DFT results

formula	space group	system	method	result
PdAsTe	P213	-	r²SCAN	E_form -0.31 eV per atom
Ac3MnSi5	P-62m	-	r²SCAN	B0 79 GPa
BeAl2SiN4	I-42m	-	HSE	net magnetization 0.00 μB per atom
strontium gallium tantalate	I4/m	Na incorporated on the Sr sublattice	the study of a defect (r²SCAN, against HSE06's band edges, with one trapped carrier's self-interaction removed)	defect formation energy E_f (EF at midgap, most favorable chemical potentials) -0.34 eV
LiCu2AsS4	I-42m	-	HSE	calculated lowest direct bandgap 2.02 eV; calculated E_gap with SO coupling 1.93 eV; D_calc 3.66 g/cm3; signed distance to the hull of all other phases (positive above) -6 meV per atom
NaMg2Zr2TaN6(1 3 0)	Fddd	-	r²SCAN	E_surf 1.06 J/m²
Cs3RbTlAl3S8	Cc	-	HSE	calculated bandgap energy 2.74 eV
WRu2Ir(0 4 1)	Cmcm	-	r²SCAN	E_surf 3.22 J/m²
LiAg2VO4	I-42m	-	r²SCAN	atomic volume 13.2 Å³/atom
La16FeIr7O48	P-1	-	r²SCAN	B0 82 GPa
Ag2Pd2O7	Imma	-	r²SCAN	E_form -0.22 eV per atom
Tm2InSi2(2 0 1)	P4/mbm	-	r²SCAN	E_surf 1.05 J/m²